Simulation summary

formula	system	method	remark	lower estimate of log10 of the relative uptake rate, Ru(0001) vs. SiO2, at T = 150 °C	lower estimate of log10 of the relative uptake rate, Ru(0001) vs. SiO2, at T = 250 °C	upper end of the range of log10(rate on Ru(0001) / rate on SiO2) for uptake at 150 °C	upper end of the range of log10(rate on Ru(0001) / rate on SiO2) for uptake at 250 °C
bare Ru(0001) versus amorphous SiO2 with 4.1 OH per nm²	initial uptake of tricarbonyl(trimethylenemethane)ruthenium after the inhibitor (dimethylamino)trimethylsilane (100 Pa; a full layer wherever it stays), precursor at 10 Pa	transition-state theory on optB88-vdW//r2SCAN+rVV10 (no better than guessing on published processes)	r2SCAN+rVV10 missed its lab check on sticking probabilities; first steps on ideal surfaces, not a film's selectivity; one patch of a glass that a learned potential made; the limits are for a further step that takes 1 s or no time; the reference surface relaxed to a lower form; the slab has a lower form; this approach missed its lab check on selectivity; uptake on Ru(0001) is rough; uptake on SiO2 is rough	17.7	14.3	22.2	19.0